First-principles data

crystal; symmetry; case; experimental value; functional; result
NaCl-type neodymium monosulfide; -; -1% biaxial strain in the (001) plane; unstrained NdS (cubic, Fm-3m): density = 6.36 g/cm³ (theoretical density); PBE; "theoretical density 6.169 g/cm^3; average nearest-neighbour interatomic distance 2.863 Å; shortest S–X distance (X in the first shell) 2.863 Å; longest S–neighbour distance in the first coordination sphere 2.896 Å; strain perpendicular to the (001) plane 0.149 %"
InGaS2; P-6m2; -; -; PBE+D3(BJ); "theoretical density 4.347 g/cm^3; average nearest-neighbour interatomic distance 2.441 Å; lattice parameter a 3.729 Å; lattice parameter c 15.78 Å; avg. NN distance at the S site (3 neighbors) 2.441 Å"
SrCaZrTiO6; P42/m; -; -; PBE; "theoretical density 4.704 g/cm^3; average nearest-neighbour interatomic distance 2.100 Å; lattice parameter a 5.618 Å; lattice parameter c 8.113 Å"
ReO3-type tungstic oxide; -; -2% uniaxial strain along [001]; unstrained WO3 (P21/c): density = 7.16 g/cm³ (crystalline, approximate); PBEsol; "theoretical density 7.093 g/cm^3; average nearest-neighbour interatomic distance 1.886 Å; shortest W–X distance (X in the first shell) 1.866 Å; longest W–neighbour distance in the first coordination sphere 1.907 Å; mean transverse normal strain 0.139 %"